Computed values

Crystal; Case; Functional; Remark; ⟨E_ads⟩ per O, reference H2O(g) − H2(g), negative if exothermic [eV]
O-covered Ru(10-10) surface; 4.3 O atoms/nm²; RPBE on rescaled rev-vdW-DF2 geometries; the same calculation in rev-vdW-DF2 missed its lab check on pure metals; -0.04
layer of atomic O on the TiN(100) surface; 9.8 O atoms/nm²; r2SCAN+rVV10 on rescaled rev-vdW-DF2 geometries; "the same calculation in rev-vdW-DF2 missed its lab check on pure metals; metastable, as a structure with a displaced host atom lies over 1 eV lower"; 0.39